With GGA-PBEsol, we obtain for fcc Al (ε_biax = -3.6% in the (110) plane) (remark: doubtful) a ΔE vs. the undeformed cell of 15.78 meV per atom.